Compound	Space group	System	Method	Remark	Result
cubic Mo	Im$\bar{3}$m	(100) cleavage through a layer of substitutional Pt on Mo sites, platinum sheet concentration 2.52/nm², equivalent to 1 in every 4 primitive planar cells, neutral supercell, to be split at an interlayer distance of 1.58 Å, Pt in the still intact crystal	r²SCAN	r2SCAN probably overstates the clean faces' magnetism	Bader charge of Pt -1.34 e; shortest Pt-Mo distance 2.781 Å; expansion normal to the sheet -0.01 Å
NbB2	P6/mmm	Pt migration by the vacancy mechanism, on Nb's site, paired with a vacancy of Nb	r²SCAN	-	Bader charge of Pt (in the lowest state) -0.44 e; magnetic moment of Pt (in the lowest state) 0 μB; relaxation volume (in the lowest state) -0.5 Å³; shortest Pt-B distance (in the lowest state) 2.10 Å
bare (111)-oriented platinum surface	-	surface Pt atom (bonded to 9 Pt, and to C of the adsorbate; 0.2 Å above the adsorbate-free surface's top heavy atom; one of 2 alike) beside reacted GaMe3 (split into CH3Ga (on Pt) and 2 × CH3 (on Pt)), θ = 0.94 nm⁻²	r2SCAN on r2SCAN+rVV10 geometries	other products may be lower	Bader charge of Pt (ground state) 0.07 e; Bader charge of Pt (with the core hole, counting its charge) 0.09 e
orthorhombic TiSi$_2$	Cmcm	Pt dopant on a Si site, energetically preferred site among the inequivalent ones	r²SCAN	-	Bader charge of Pt -1.51 e; magnetic moment of Pt 0 μB; relaxation volume 2.9 Å³; shortest Pt-Si distance 2.47 Å; shortest Pt-Ti distance 2.74 Å
cubic Ni$_3$Si	Pm$\bar{3}$m	added Pt atom, having replaced one Ni by kick-out, that Ni pushed off its site	r²SCAN	-	Bader charge of Pt -0.84 e; magnetic moment of Pt 0.02 μB; relaxation volume 24.3 Å³; shortest Pt-Ni distance 2.55 Å; shortest Pt-Si distance 2.55 Å